Simulation summary

Task: estimate the r²SCAN+rVV10 result for BaPbO3 (space group R-3).
Answer: formation enthalpy -1.91 eV atom⁻¹

Q: What does N12 give for Ni5CuAl4 (space group P4/mmm)?
A: The formation enthalpy is -0.60 eV atom⁻¹.

Task: estimate the DFT (PBEsol) result for ZrAuGe2 (space group P4/nmm).
Answer: formation enthalpy -0.51 eV atom⁻¹

Task: estimate the DFT (PBEsol) result for InAl2P2Sb (space group No. 8).
Answer: formation enthalpy -0.30 eV atom⁻¹

Q: What does WC give for WPtCu (space group No. 129)?
A: The formation enthalpy is -0.16 eV atom⁻¹.

Q: What does hybrid DFT (HSE06) give for Hf2Nb2In (space group No. 139)?
A: The formation enthalpy is -0.15 eV atom⁻¹.

Q: What does PET-MAD-S 1.6 (machine-learned potential) give for CdGaSbTe (space group R3m)?
A: The formation enthalpy is -0.37 eV atom⁻¹.

Task: estimate the DFT (PBEsol) result for Ta3VRh4 (space group No. 139).
Answer: formation enthalpy -0.44 eV atom⁻¹

Task: estimate the hybrid DFT (HSE06) result for Y2SnS4 (space group No. 12).
Answer: formation enthalpy -1.74 eV atom⁻¹

Q: What does DFT (PBEsol) give for In2Al2AsSb3 (space group No. 160)?
A: The formation enthalpy is -0.13 eV atom⁻¹.

Task: estimate the DFT (r2SCAN) result for In5AsSb4 (space group No. 119).
Answer: formation enthalpy -0.26 eV atom⁻¹

Q: What does r²SCAN+SOC give for YSc2GaN4 (space group No. 6)?
A: The formation enthalpy is -1.52 eV atom⁻¹.

Task: estimate the hybrid DFT (HSE06) result for ScPdCu (space group No. 107) (remark: doubtful: it includes the strain energy of another functional's geometry).
Answer: formation enthalpy -0.68 eV atom⁻¹

Task: estimate the DFT (PBEsol) result for Cu2SnSb (space group No. 166).
Answer: formation enthalpy 0.16 eV atom⁻¹

Task: estimate the rVV10 result for Zr3S3Se2Te (space group No. 146).
Answer: formation enthalpy -1.43 eV atom⁻¹

Task: estimate the PET-OMat-S (machine-learned potential) result for Mg5PdIn (space group P4/mmm).
Answer: formation enthalpy -0.27 eV atom⁻¹